Relaxed structures from a DFT study of an O vacancy near the interface of amorphous HfO2 on amorphous Al2O3

They can include metastable forms and reference structures, such as a clean host or a free molecule. Learned potentials proposed many of the starting structures, and made any amorphous part.

A periodic cell (Al104Hf80O315, charge +1, net moment 1 μB), relaxed in HSE06:
499
Lattice="11 11 0 -11 11 0 0 0 23.3476" pbc="T T T"
Al 3.328 7.153 0.014
Al 3.319 18.152 0.019
O 0.761 15.51 0.139
O 0.77 4.509 0.157
Hf 0.062 6.541 0.246
Hf 0.063 17.545 0.221
Hf 1.199 9.487 0.32
Hf 1.189 20.487 0.346
Hf -6.299 13.289 0.446
Hf 4.692 13.277 0.422
O -1.317 3.074 0.508
O 3.773 5.44 0.521
O -8.584 11.155 0.548
O 2.408 11.166 0.52
O -1.324 14.076 0.504
O 3.766 16.44 0.525
O -3.851 7.265 0.6
O 7.19 7.254 0.604
Hf -2.831 12.845 0.811
Hf 8.175 12.852 0.781
Hf 8.11 8.928 1.04
Hf -6.481 9.985 0.97
Hf 4.537 9.984 0.959
Hf -2.917 8.94 1.081
O -0.886 19.252 1.126
O 1.759 7.603 1.163
O -0.938 8.209 1.156
O 1.751 18.588 1.172
O -6.576 7.806 1.337
O 4.44 7.805 1.331
O -2.411 10.983 1.475
O 8.624 10.998 1.47
O -3.53 4.972 1.56
O -3.531 15.962 1.582
O 1 1.925 1.686
O 6.362 9.818 1.722
O 0.983 12.936 1.661
O -4.678 9.814 1.79
Hf -5.652 5.78 1.85
Hf 5.346 5.788 1.859
O -0.805 5.624 2.013
O -6.601 12.136 2.01
O 4.419 12.112 1.984
O -5.945 14.74 1.978
O 5.064 14.724 1.953
O -0.812 16.644 2.004
Hf 0.07 14.767 2.128
Hf 0.087 3.752 2.152
O 0.883 9.843 2.337
O 0.909 20.831 2.367
O 3.443 9.91 2.632
O -3.947 12.75 2.625
O 7.073 12.759 2.617
O -7.548 9.914 2.657
Hf 2.317 11.682 2.713
Hf -8.646 11.699 2.761
O 1.646 15.412 3.025
O 1.64 4.393 3.066
Hf 2.907 7.975 3.062
Hf -0.327 8.315 3.147
O 8.485 9.007 3.124
Hf 2.9 18.981 3.064
Hf -0.32 19.305 3.141
O -2.556 9.018 3.163
Hf -2.551 5.25 3.285
O 3.905 6.249 3.321
Hf 7.455 10.884 3.282
Hf -2.569 16.242 3.316
O 3.914 17.264 3.34
Hf -3.623 10.874 3.359
O -1.463 3.471 3.521
O -4.382 6.434 3.489
O -1.46 14.468 3.514
O -4.398 17.44 3.489
O 1.191 7.172 3.696
Hf -5.714 13.612 3.684
Hf 5.261 13.582 3.662
O 1.192 18.147 3.729
O 3.429 12.8 4.074
O -1.583 6.939 4.182
O -7.515 12.798 4.152
O -1.578 17.944 4.181
O -3.909 3.981 4.34
O -3.908 14.953 4.337
O -9.75 11.848 4.444
O 1.213 11.799 4.405
O -2.053 11.544 4.484
O 8.94 11.558 4.511
Hf 2.604 5.138 4.616
O 6.336 9.719 4.558
O -6.491 15.208 4.64
O 4.493 15.204 4.563
Hf 2.584 16.128 4.58
Hf -3.536 7.922 4.729
Hf 7.493 7.911 4.705
O -4.649 9.726 4.719
O -7.786 8.485 4.957
O 3.239 8.505 4.953
O -0.247 9.118 4.981
Hf -2.623 13.489 5.044
O -0.235 20.148 4.961
Hf 8.364 13.511 5.057
O -4.556 12.547 5.167
O 6.421 12.587 5.201
Hf -5.242 5.529 5.544
Hf -0.268 11.065 5.481
Hf 10.757 11.105 5.485
O 1.828 14.484 5.514
O 1.904 3.498 5.588
Hf -5.287 16.559 5.631
O -3.249 17.038 5.743
O -3.249 6.064 5.792
O -5.276 7.539 5.803
Hf 4.746 9.35 5.829
O 5.79 7.597 5.854
Hf -6.362 9.242 6.014
O 4.123 11.246 6.036
Hf 2.559 12.568 6.01
O 1.295 6.021 6.051
Hf -0.515 7.152 6.099
O -6.84 11.218 6.101
Hf -8.377 12.609 6.102
O -0.921 16.095 6.136
O 1.347 17.038 6.114
Hf -0.473 18.185 6.089
O -0.716 2.079 6.197
O -0.968 5.072 6.163
O -2.44 8.601 6.227
O 8.557 8.632 6.202
O -0.724 13.051 6.184
O 3.802 5.914 6.423
O 3.869 16.664 6.572
O -9.612 11.008 6.827
O 1.373 10.981 6.809
O 4.184 13.733 6.799
O -2.879 3.156 6.921
O -2.877 14.161 6.909
Hf 0.611 4.085 7.02
O -6.659 13.758 7.046
Hf 0.655 15.088 7.008
Hf -5.375 12.182 7.215
Hf 5.561 12.235 7.243
O 0.94 8.193 7.314
O 0.895 19.21 7.319
O -4.772 4.933 7.442
O -1.11 10.602 7.424
O 9.855 10.653 7.41
Hf -2.612 5.089 7.514
O 5.851 10.079 7.513
O -3.286 11.789 7.52
O -4.736 15.968 7.49
Hf -2.571 16.107 7.46
Hf 2.507 6.898 7.622
Hf -3.073 9.806 7.615
Hf 7.875 9.856 7.567
O -5.118 10.041 7.698
O 7.639 11.846 7.679
Hf 2.498 17.931 7.702
O 1.618 2.401 7.845
O -7.276 8.589 7.829
O 1.591 13.374 7.81
O -1.429 6.929 7.877
O -1.415 17.925 7.856
Hf -1.606 1.799 8.107
Hf -1.596 12.796 8.076
Hf 4.487 15.196 8.162
O 1.975 15.976 8.295
O -0.936 3.806 8.441
O 1.512 5.317 8.396
Hf 0.634 9.919 8.366
O -0.917 14.823 8.425
Hf 0.606 20.955 8.367
O 3.854 11.808 8.628
O -7.121 11.676 8.698
Hf -6.069 14.987 8.672
O 5.797 13.641 8.799
O -4.993 13.278 8.956
O 4.179 5.87 9.309
O 8.261 9.193 9.343
O 4.092 16.95 9.329
O 0.025 0.796 9.375
O -2.595 9.24 9.413
Hf -6.693 9.783 9.432
O -0.044 11.83 9.373
O -2.674 16.488 9.506
O -2.624 5.477 9.567
Hf -8.731 12.613 9.608
Hf 2.11 12.648 9.603
O 3.191 3.496 9.667
O -8.877 10.235 9.744
O 1.825 18.107 9.742
O 2.054 10.396 9.768
Hf -1.582 7.315 9.895
O 2.339 7.332 9.857
O 0.006 8.648 9.918
Hf 4.247 10.282 9.91
O 3.412 14.326 9.861
Hf -1.651 18.342 9.866
O -0.119 19.73 9.911
O -2.07 2.184 10.03
O -2.154 13.196 9.989
O -5.122 8.375 10.075
O 5.635 8.72 10.11
Hf 2.242 5.219 10.273
Hf 2.247 16.227 10.319
O 5.953 11.252 10.437
O -5.196 10.848 10.494
O 0.861 14.773 10.505
Hf -1.46 15.086 10.513
O 0.809 3.839 10.582
Hf -1.384 4.056 10.558
Hf 5.278 13.286 10.698
Hf 4.45 7.231 10.815
O -5.38 14.927 10.783
Hf -6.198 6.929 10.942
Hf -5.349 12.825 10.914
O -0.471 6.057 11.03
O 5.505 15.252 11.034
O -0.581 17.035 11.026
O -7.415 8.635 11.064
Hf -3.718 9.592 11.124
Hf 7.237 9.739 11.076
O 3.634 12.082 11.167
Hf -0.755 0.856 11.318
Hf -0.858 11.902 11.303
O -7.247 12.508 11.255
Hf 1.462 19.8 11.272
Hf 1.429 8.922 11.411
O 3.507 9.004 11.396
O -2.671 18.946 11.495
O 1.333 1.463 11.565
O -2.538 7.905 11.567
O 1.234 12.462 11.597
O -2.8 11.328 11.773
O 8.305 11.296 11.779
O 6.093 6.528 11.943
O 3.204 6.008 11.988
O -2.81 15.445 12.016
Al -4.537 15.783 12.029
O 3.224 17.003 11.976
O -0.775 2.707 12.136
O -2.665 4.425 12.128
O -0.08 10.146 12.113
O -0.838 13.776 12.081
O 0.04 21.106 12.1
Al 0.921 3.189 12.232
Al -4.383 4.702 12.234
O -4.677 6.481 12.177
Al 0.879 14.196 12.201
O 6.372 13.19 12.58
Al -8.23 12.214 12.736
Al 2.683 12.156 12.724
O -4.538 13.088 12.746
Al -0.233 6.261 12.785
O 1.099 7.465 12.839
Al -0.281 17.261 12.768
O 1.101 18.425 12.803
Al -3.585 18.37 12.934
O 6.759 9.14 12.967
O 0.688 4.783 13.114
Al -3.393 7.356 13.073
O -4.095 9.106 13.059
O 0.679 15.787 13.067
O -8.842 10.488 13.237
O 2.062 10.454 13.249
Al 8.098 12.386 13.271
O 2.272 13.908 13.303
O 2.264 2.904 13.378
Al -2.907 12.358 13.361
O -1.958 17.334 13.539
O -1.864 6.338 13.628
Al 2.745 6.619 13.639
Al 2.752 17.641 13.613
O -6.724 11.64 13.654
O 4.189 11.67 13.654
O 9.841 11.736 13.661
O -1.187 11.791 13.656
O -4.459 15.624 13.824
Al -10.638 10.671 13.871
Al 0.296 10.703 13.888
Al -2.673 15.573 13.944
O -4.324 4.6 13.994
O -7.441 8.214 13.995
O 3.502 8.213 14.042
Al -2.54 4.548 14.067
Al 5.584 12.618 14.082
Al -5.376 12.552 14.235
O -2.361 2.794 14.296
Al -7.417 10.036 14.285
Al 3.548 10.03 14.278
O -2.379 13.847 14.286
O 6.969 11.531 14.431
O 4.36 5.89 14.471
O 4.406 16.881 14.456
Al 6.801 9.771 14.63
O -3.973 11.488 14.57
Al 1.515 4.097 14.692
O 6.732 7.32 14.7
Al -4.156 9.721 14.72
Al 1.533 15.098 14.653
O -4.208 7.331 14.803
O 0.866 1.203 14.902
Al -0.776 2.1 14.898
O 0.849 12.235 14.876
Al -0.793 13.157 14.909
Al -6.085 7.543 15.025
Al 4.88 7.557 15.02
O 1.948 5.848 15.083
Al -5.63 15.633 15.123
O 1.97 16.846 15.05
O -0.203 9.667 15.226
Al 5.391 15.625 15.159
O -0.176 20.634 15.202
O -0.191 3.827 15.334
O -5.821 9.509 15.312
O 5.162 9.527 15.291
O -0.165 14.841 15.312
O -5.786 13.826 15.4
O 5.203 13.812 15.373
O 8.201 9.208 15.565
O -2.768 9.196 15.678
O -7.917 10.833 15.793
O 3.05 10.822 15.789
O -2.596 16.215 15.774
Al -2.809 18.319 15.845
O -2.538 5.211 15.86
O 2.388 3.207 16.001
Al -2.78 7.329 15.962
Al -8.809 12.357 16.049
Al 2.182 12.36 16.027
O 2.396 14.206 15.966
O -1.036 18.092 16.177
O -1.012 7.101 16.258
Al 9.319 10.415 16.324
O -1.371 12.236 16.31
O 9.643 12.208 16.312
Al -1.67 10.438 16.381
Al -0.774 16.2 16.412
Al -0.74 5.194 16.472
Al 0.061 8.479 16.516
Al 0.049 19.456 16.495
O -6.672 7.348 16.683
O 4.305 7.345 16.681
Al 2.288 6.271 16.816
Al 2.258 17.261 16.795
O -5.157 15.902 16.87
O 5.852 15.899 16.896
Al -6.643 10.324 17.01
Al 4.337 10.324 17
Al 5.505 13.402 17.138
O 1.623 18.929 17.141
O 1.625 7.933 17.159
Al -5.491 13.42 17.164
O -5.683 11.745 17.325
O 7.247 13.858 17.349
Al -3.37 15.681 17.315
O 0.708 16.519 17.33
Al -3.373 4.665 17.355
O 0.748 5.503 17.367
O 5.303 11.733 17.367
O -3.753 13.87 17.36
O -3.64 7.175 17.531
Al 8.506 12.654 17.547
O -3.643 18.179 17.453
O -0.629 9.724 17.646
O -2.969 10.997 17.637
O 8.002 10.979 17.577
Al -2.491 12.677 17.566
O -0.661 20.701 17.615
O 2.475 12.564 17.733
Al 2.545 3.401 17.787
Al -5.384 7.636 17.828
Al 5.617 7.63 17.801
O -8.5 12.56 17.754
Al 2.535 14.398 17.763
O 3.202 5.184 17.902
O -1.422 15.39 17.915
O 3.182 16.183 17.872
O -1.371 4.387 17.98
O 5.513 9.344 18.013
O -5.462 9.355 18.035
O -8.029 10.075 18.205
O 2.955 10.083 18.203
O -6.585 14.179 18.419
O 4.4 14.18 18.393
Al 4.886 15.993 18.444
Al 4.911 4.994 18.451
Al 2.118 8.671 18.693
Al -4.117 10.266 18.713
Al 6.853 10.275 18.667
Al 2.122 19.663 18.679
O 1.166 14.558 18.93
O 1.194 3.544 18.969
Al 0.178 5.034 19.042
Al 0.151 16.058 19.01
O -1.879 2.054 19.119
O -3.364 5.129 19.087
O -1.871 13.074 19.134
O -3.385 16.143 19.055
O -5.697 6.588 19.18
O 5.331 6.595 19.167
Al 2.685 11.523 19.239
Al -2.989 17.989 19.243
Al -0.3 21.388 19.212
Al -2.983 6.981 19.296
Al -0.297 10.391 19.251
Al -8.303 11.513 19.25
O -1.272 6.902 19.549
O -3.346 8.878 19.526
O 7.648 8.88 19.47
O -1.266 17.88 19.483
Al -2.161 3.84 19.593
O -10.132 11.638 19.552
O 0.862 11.65 19.552
Al -2.184 14.858 19.575
O 0.686 9 19.691
O 0.675 19.993 19.652
O 3.061 7.925 19.948
O 1.126 17.259 19.947
O 1.124 6.257 19.974
O 3.054 18.934 19.954
O -4.292 11.443 20.105
O 6.709 11.433 20.084
Al 1.023 2.305 20.211
Al 1.004 13.325 20.183
O -8.227 12.99 20.294
O 2.755 13.008 20.27
O 5.359 15.441 20.255
O -5.637 15.452 20.27
O -1.542 10.809 20.398
O 9.461 10.795 20.371
Al -7.01 14.221 20.385
Al 3.983 14.222 20.371
Al 0.01 18.558 20.432
Al 0.022 7.564 20.47
O -7.21 10.649 20.543
O 3.779 10.653 20.532
Al -2.73 12.3 20.532
Al 8.268 12.284 20.517
O -0.728 15.236 20.529
O -0.712 4.212 20.561
Al 2.703 6.313 20.782
Al 2.693 17.32 20.777
O 7.849 14.044 20.863
O -3.152 14.063 20.866
Al -5.279 6.096 20.975
Al 5.743 6.108 20.971
O -3.743 6.994 21.009
O -3.724 18.006 20.975
O 2.994 4.535 21.123
Al -7.017 8.899 21.149
Al 3.988 8.899 21.135
O 2.994 15.543 21.113
Al -3.752 8.733 21.227
Al 7.258 8.744 21.177
Al 5.284 11.316 21.235
Al -5.713 11.321 21.261
O -5.921 13.261 21.427
O 5.071 13.253 21.405
O 5.671 9.384 21.522
O -5.336 9.386 21.561
Al -4.608 14.506 21.645
Al 6.389 14.495 21.627
O -6.675 6.973 21.717
O 4.334 6.971 21.711
O 0.504 2.408 21.922
O 0.483 13.421 21.896
Al 9.563 10.644 22.111
Al -1.458 10.653 22.14
O 0.081 19.069 22.146
O 0.101 8.092 22.183
O -2.525 12.031 22.314
O 8.494 12.02 22.298
Al -0.622 14.871 22.337
Al -0.604 3.866 22.357
O -4.603 5.101 22.396
O 1.954 6.344 22.432
O -2.598 9.325 22.436
O 8.408 9.325 22.402
O -4.586 16.117 22.4
O 1.95 17.345 22.427
O -1.542 5.539 22.725
O -1.545 16.528 22.716
O -7.878 8.965 22.791
O 3.139 8.968 22.783
Al 2.519 4.564 22.893
O -10.912 10.942 22.886
O 0.08 10.957 22.89
Al 2.515 15.562 22.885
O -5.834 11.405 23.039
O 5.159 11.396 23.01
O -8.163 13.802 23.24
O 2.828 13.801 23.22
Al 1.367 1.554 23.294
Al -3.219 5.739 23.305
Al 1.341 12.556 23.268
O -4.376 13.741 23.307
O 6.619 13.723 23.286
Al -3.204 16.714 23.331

A periodic cell (Al104Hf80O315), relaxed in HSE06:
499
Lattice="11 11 0 -11 11 0 0 0 23.3476" pbc="T T T"
Al 3.313 7.173 0.026
Al 3.313 18.17 0.015
O 0.759 15.526 0.149
O 0.761 4.524 0.153
Hf 0.05 6.559 0.247
Hf 0.048 17.562 0.244
Hf 1.193 9.512 0.339
Hf 1.195 20.517 0.339
Hf -6.298 13.296 0.436
Hf 4.699 13.288 0.433
O -1.322 3.074 0.509
O 3.764 5.465 0.53
O -8.588 11.185 0.523
O 2.411 11.18 0.53
O -1.324 14.077 0.507
O 3.761 16.461 0.524
O -3.857 7.269 0.598
O 7.136 7.271 0.603
Hf -2.828 12.843 0.796
Hf 8.172 12.842 0.798
Hf -6.48 9.999 0.966
Hf 4.516 10.001 0.987
O -0.944 8.234 1.147
Hf -2.93 8.95 1.074
Hf 8.069 8.95 1.081
O 1.746 7.62 1.167
O 1.745 18.622 1.156
O -0.946 19.233 1.151
O -6.576 7.828 1.328
O 4.421 7.831 1.342
O -2.405 10.987 1.467
O 8.592 10.987 1.468
O -3.539 4.985 1.581
O -3.54 15.99 1.584
O 1.003 1.954 1.683
O 0.998 12.955 1.677
O -4.679 9.83 1.79
O 6.318 9.828 1.808
Hf -5.656 5.81 1.858
Hf 5.345 5.817 1.866
O -0.823 5.638 2.005
O -6.601 12.143 1.997
O 4.401 12.133 1.995
O 5.055 14.747 1.954
O -5.943 14.753 1.961
O -0.822 16.64 2.006
Hf 0.075 3.781 2.154
Hf 0.076 14.783 2.152
O 0.863 9.881 2.34
O 0.866 20.88 2.34
O -7.583 9.933 2.625
O -3.949 12.757 2.601
O 7.054 12.759 2.606
O 3.415 9.93 2.654
Hf -8.649 11.728 2.754
Hf 2.346 11.73 2.751
O 1.627 4.423 3.073
Hf 2.883 7.995 3.083
Hf -0.355 8.37 3.147
O 1.628 15.426 3.068
Hf 2.894 18.997 3.059
Hf -0.346 19.363 3.15
O -2.556 9.035 3.157
O 8.444 9.036 3.162
Hf -2.572 5.266 3.319
O 3.889 6.274 3.325
Hf -2.569 16.266 3.32
O 3.892 17.273 3.314
Hf -3.608 10.894 3.364
Hf 7.396 10.896 3.372
O -1.461 3.489 3.528
O -4.403 6.46 3.49
O -1.458 14.489 3.526
O -4.403 17.463 3.499
O 1.153 7.218 3.703
Hf -5.701 13.629 3.666
Hf 5.296 13.632 3.666
O 1.17 18.216 3.696
O -7.509 12.821 4.137
O 3.484 12.831 4.128
O -1.584 6.963 4.176
O -1.582 17.965 4.18
O -3.91 3.965 4.332
O -3.905 14.965 4.334
O 1.26 11.863 4.437
O -2.031 11.567 4.474
O 8.974 11.576 4.477
O -9.73 11.851 4.45
Hf 2.619 5.137 4.623
O -6.476 15.227 4.617
O 4.518 15.233 4.609
Hf 2.613 16.156 4.618
Hf -3.534 7.927 4.732
Hf 7.47 7.932 4.739
O -4.638 9.742 4.711
O 6.397 9.761 4.755
O -7.759 8.533 4.934
O 3.208 8.507 4.979
O -0.241 9.163 4.983
O -0.244 20.166 4.982
O -4.537 12.555 5.146
O 6.456 12.562 5.149
Hf -2.605 13.511 5.053
Hf 8.388 13.514 5.052
Hf -0.232 11.112 5.485
Hf 10.768 11.115 5.492
O 1.911 3.5 5.584
Hf -5.278 5.55 5.645
O 1.903 14.518 5.577
Hf -5.277 16.557 5.645
O -3.249 6.038 5.748
O -3.251 17.047 5.757
O -5.231 7.578 5.863
O 5.761 7.59 5.859
O 1.332 6.037 6.044
Hf -6.347 9.274 6.018
Hf 4.635 9.28 6.018
O 1.33 17.06 6.047
O -0.938 5.081 6.133
Hf -0.462 7.171 6.073
O -6.815 11.254 6.089
O 4.17 11.256 6.074
Hf -8.364 12.616 6.102
Hf 2.624 12.633 6.086
O -0.938 16.092 6.136
Hf -0.477 18.185 6.089
O -0.721 2.078 6.191
O -2.427 8.603 6.221
O 8.58 8.594 6.237
O -0.716 13.078 6.177
O 3.816 5.874 6.46
O 3.815 16.866 6.467
O -9.597 11.018 6.835
O 1.411 11.039 6.812
O -2.893 3.167 6.915
O -2.885 14.171 6.91
Hf 0.639 4.115 7.023
O -6.648 13.798 7.002
O 4.344 13.81 6.994
Hf 0.642 15.135 7.023
Hf -5.337 12.226 7.19
Hf 5.628 12.229 7.199
O 0.944 8.194 7.301
O 0.911 19.21 7.319
O -1.077 10.613 7.414
O 9.88 10.626 7.411
O -4.718 5.003 7.521
Hf -2.566 5.11 7.483
O -3.253 11.816 7.504
O 7.698 11.804 7.525
O -4.722 15.997 7.517
Hf -2.57 16.106 7.486
Hf -3.054 9.831 7.587
Hf 7.898 9.82 7.583
Hf 2.556 6.947 7.65
O -5.1 10.109 7.675
O 5.834 10.078 7.695
Hf 2.548 17.96 7.656
O 1.609 2.416 7.838
O -7.29 8.688 7.832
O 1.603 13.429 7.832
O -1.394 6.926 7.851
O -1.405 17.919 7.864
Hf -1.596 1.792 8.088
Hf -1.554 12.79 8.083
O -0.93 3.798 8.422
O 1.516 5.328 8.396
Hf 0.701 9.926 8.351
O -0.924 14.803 8.421
O 1.515 16.332 8.402
Hf 0.627 20.94 8.37
Hf -6.111 15.014 8.622
Hf 4.878 15.034 8.617
O -7.123 11.775 8.674
O 3.869 11.787 8.66
O -4.993 13.341 8.928
O 5.988 13.361 8.926
O 4.125 5.877 9.292
O 4.126 16.895 9.313
O -0.014 0.807 9.373
O -2.608 9.228 9.378
O 8.378 9.225 9.366
Hf -6.715 9.914 9.419
Hf 4.281 9.945 9.437
O 0.018 11.807 9.369
O -2.61 5.486 9.53
O -2.619 16.473 9.536
Hf -8.778 12.642 9.614
Hf 2.214 12.663 9.615
O 3.192 3.497 9.682
O -8.881 10.331 9.739
O 3.19 14.511 9.685
O 2.146 10.342 9.75
Hf -1.564 7.334 9.862
O 2.245 7.304 9.91
O 0.009 8.682 9.905
Hf -1.578 18.324 9.869
O 2.224 18.305 9.919
O -0.015 19.679 9.923
O -2.132 2.182 9.999
O -5.209 8.451 10.019
O 5.788 8.472 10.022
O -2.11 13.169 9.992
Hf 2.209 5.224 10.282
Hf 2.198 16.235 10.292
O -5.147 10.933 10.427
O 5.873 10.958 10.408
Hf -1.412 4.058 10.523
Hf -1.413 15.05 10.523
O 0.789 3.811 10.569
O 0.792 14.801 10.567
Hf 4.529 7.144 10.839
O -5.38 14.972 10.784
O 5.621 14.988 10.79
Hf -6.455 7.132 10.876
Hf -5.406 12.882 10.877
Hf 5.598 12.901 10.877
O -0.486 6.051 11.018
O -0.487 17.043 11.017
Hf -3.749 9.597 11.072
Hf 7.248 9.604 11.071
O -7.368 8.945 11.226
O 3.629 8.95 11.236
O 3.717 12.492 11.247
Hf -0.805 0.849 11.302
Hf 1.522 8.881 11.35
Hf -0.799 11.845 11.293
O -7.288 12.487 11.252
Hf 1.518 19.881 11.346
O -2.622 7.862 11.496
O -2.629 18.868 11.497
O 1.284 1.455 11.582
O 1.287 12.454 11.585
O -2.746 11.266 11.762
O 8.252 11.269 11.771
O -2.753 4.432 12.046
O 3.211 5.958 11.999
O -4.855 6.489 12.026
O 6.136 6.49 12.005
O -2.759 15.424 12.039
Al -4.488 15.75 12.044
O 3.209 16.955 12.01
O -0.832 2.706 12.11
Al -4.481 4.747 12.056
O -0.008 10.113 12.103
O -0.831 13.701 12.11
O -0.009 21.117 12.106
Al 0.871 3.181 12.23
Al 0.871 14.178 12.231
Al -8.264 12.211 12.734
Al 2.741 12.21 12.731
O -4.532 13.063 12.695
O 6.469 13.073 12.699
Al -0.256 6.266 12.773
O 1.113 7.441 12.824
Al -0.26 17.264 12.772
O 1.109 18.44 12.825
Al -3.511 7.318 12.976
O -4.16 9.081 13
O 6.828 9.084 12.997
Al -3.528 18.316 12.969
O 0.635 4.771 13.115
O 0.636 15.77 13.112
O -8.873 10.465 13.224
O 2.126 10.467 13.225
Al -2.881 12.319 13.321
Al 8.119 12.323 13.327
O 2.232 2.905 13.366
O 2.234 13.905 13.367
O -1.933 6.325 13.567
Al 2.741 6.605 13.624
O -1.94 17.32 13.559
Al 2.735 17.607 13.631
O -6.755 11.647 13.655
O 4.247 11.645 13.651
O -1.173 11.73 13.671
O 9.828 11.734 13.674
O -4.422 4.589 13.849
O -4.428 15.59 13.838
Al -10.663 10.667 13.874
Al 0.337 10.667 13.873
Al -2.633 4.535 13.968
O -7.47 8.197 14.001
O 3.526 8.198 14.005
Al -2.639 15.532 13.959
Al -5.371 12.54 14.194
Al 5.627 12.542 14.195
O -2.371 2.802 14.29
Al -7.427 10.021 14.267
Al 3.572 10.021 14.266
O -2.374 13.8 14.284
O 4.368 5.868 14.478
O -3.98 11.461 14.52
O 7.018 11.463 14.521
O 4.368 16.868 14.482
Al 1.511 4.083 14.682
O -4.251 7.299 14.74
O 6.745 7.298 14.735
Al -4.171 9.696 14.665
Al 6.826 9.697 14.663
Al 1.51 15.082 14.682
O 0.857 1.194 14.896
Al -0.785 2.109 14.912
O 0.855 12.195 14.896
Al -0.788 13.108 14.907
Al -6.113 7.532 15.02
Al 4.884 7.533 15.018
O 1.946 5.833 15.071
Al -5.617 15.613 15.119
Al 5.383 15.613 15.124
O 1.943 16.832 15.073
O -0.186 9.629 15.209
O -0.188 20.629 15.21
O -5.829 9.498 15.289
O 5.17 9.498 15.291
O -0.178 14.799 15.347
O -0.176 3.8 15.352
O -5.773 13.804 15.382
O 5.224 13.804 15.384
O -2.78 9.166 15.62
O 8.218 9.166 15.616
O -2.584 5.192 15.797
O -7.933 10.812 15.782
O 3.068 10.815 15.781
O -2.588 16.191 15.791
Al -2.798 7.289 15.885
Al -2.8 18.287 15.878
O 2.397 3.193 15.989
Al -8.813 12.344 16.04
Al 2.185 12.344 16.04
O 2.394 14.194 15.99
O -1.027 7.069 16.207
O -1.029 18.068 16.2
Al -1.683 10.406 16.346
Al 9.315 10.404 16.346
O -1.37 12.202 16.313
O 9.631 12.201 16.315
Al -0.764 5.174 16.437
Al -0.768 16.172 16.431
Al 0.047 8.447 16.501
Al 0.044 19.446 16.5
O -6.686 7.346 16.683
O 4.312 7.343 16.682
Al 2.26 6.251 16.808
Al 2.254 17.248 16.809
O -5.158 15.881 16.872
O 5.842 15.881 16.875
Al -6.658 10.312 17
Al 4.343 10.313 17
O 1.614 18.916 17.15
O 1.616 7.917 17.151
Al -5.497 13.408 17.153
Al 5.503 13.408 17.155
Al -3.374 4.661 17.331
O -5.703 11.735 17.324
O 5.297 11.736 17.328
Al -3.374 15.66 17.327
O 0.715 5.499 17.354
O -3.756 13.85 17.361
O 7.245 13.85 17.362
O 0.709 16.498 17.352
O -3.642 7.159 17.483
O -3.643 18.16 17.478
O -0.652 9.696 17.627
O -2.989 10.971 17.604
O 8.009 10.97 17.603
Al -2.496 12.649 17.557
Al 8.503 12.648 17.558
O -0.654 20.694 17.628
O 2.476 12.55 17.747
O -8.522 12.551 17.747
Al 2.533 3.389 17.78
Al -5.382 7.626 17.809
Al 5.617 7.626 17.807
Al 2.53 14.387 17.782
O -1.416 4.378 17.94
O 3.184 5.176 17.891
O -1.422 15.376 17.935
O 3.181 16.176 17.891
O -5.474 9.344 18.02
O 5.526 9.344 18.019
O -8.043 10.072 18.201
O 2.959 10.072 18.202
Al 4.894 4.988 18.442
O -6.598 14.173 18.407
O 4.4 14.173 18.407
Al 4.891 15.987 18.443
Al 2.114 8.659 18.683
Al -4.13 10.255 18.694
Al 6.87 10.254 18.694
Al 2.112 19.659 18.681
O 1.168 3.545 18.953
Al 0.152 5.046 19.032
O 1.163 14.546 18.951
Al 0.148 16.048 19.031
O -1.873 2.049 19.126
O -3.384 5.126 19.069
O -1.872 13.05 19.125
O -3.388 16.126 19.065
O -5.685 6.585 19.168
O 5.316 6.587 19.167
Al -0.306 10.379 19.229
Al -8.315 11.512 19.247
Al 2.685 11.511 19.247
Al -0.307 21.38 19.23
Al -2.99 6.971 19.266
Al -2.991 17.97 19.263
O -1.271 6.875 19.511
O -3.35 8.864 19.497
O 7.653 8.863 19.495
O -1.27 17.871 19.505
Al -2.183 3.836 19.58
O -10.142 11.635 19.558
O 0.858 11.634 19.558
Al -2.186 14.837 19.577
O 0.673 8.987 19.668
O 0.672 19.987 19.668
O 3.053 18.929 19.947
O 1.119 6.254 19.967
O 3.052 7.929 19.951
O 1.119 17.255 19.961
O -4.296 11.431 20.088
O 6.704 11.431 20.088
Al 1.005 2.309 20.201
Al 1.004 13.309 20.199
O -8.244 12.999 20.281
O 2.755 12.999 20.279
O -5.651 15.447 20.262
O 5.351 15.443 20.262
O -1.549 10.786 20.384
O 9.45 10.785 20.385
Al -7.024 14.224 20.386
Al 3.977 14.222 20.386
O -0.736 4.22 20.546
Al 0.006 7.556 20.456
O -7.216 10.653 20.533
O 3.779 10.652 20.537
Al -2.736 12.283 20.522
Al 8.264 12.281 20.523
O -0.74 15.224 20.544
Al 0.005 18.555 20.452
Al 2.692 6.321 20.786
O -3.17 14.041 20.847
O 7.832 14.04 20.849
Al 2.691 17.32 20.78
Al -5.275 6.098 20.973
Al 5.725 6.101 20.973
O -3.737 6.992 20.989
O -3.736 17.992 20.988
O 2.987 4.546 21.126
Al -7.018 8.899 21.138
Al 3.981 8.898 21.143
O 2.987 15.544 21.121
Al -3.75 8.729 21.204
Al 7.251 8.728 21.202
Al -5.716 11.318 21.248
Al 5.284 11.311 21.25
O -5.931 13.258 21.416
O 5.068 13.254 21.419
O -5.334 9.386 21.532
O 5.666 9.384 21.523
Al -4.613 14.501 21.634
Al 6.387 14.498 21.635
O -6.674 6.977 21.71
O 4.326 6.979 21.714
O 0.496 2.426 21.915
O 0.493 13.427 21.912
Al -1.456 10.639 22.128
Al 9.541 10.636 22.13
O 0.07 8.085 22.165
O 0.062 19.083 22.161
O -2.518 12.024 22.299
O 8.481 12.022 22.301
Al -0.617 3.878 22.355
O -4.596 5.107 22.395
O 1.946 6.361 22.434
O -2.612 9.324 22.426
O 8.384 9.323 22.43
Al -0.62 14.88 22.353
O -4.597 16.109 22.394
O 1.945 17.36 22.426
O -1.552 5.54 22.723
O -1.556 16.542 22.724
O -7.872 8.982 22.779
O 3.129 8.981 22.787
Al 2.515 4.583 22.9
O -10.929 10.954 22.884
O 0.076 10.957 22.882
Al 2.512 15.58 22.895
O -5.829 11.406 23.025
O 5.169 11.396 23.029
O -8.162 13.823 23.235
O 2.836 13.818 23.231
Al 1.362 1.583 23.291
Al -3.221 5.735 23.325
Al 1.357 12.578 23.288
O -4.374 13.738 23.292
O 6.624 13.733 23.293
Al -3.224 16.738 23.328
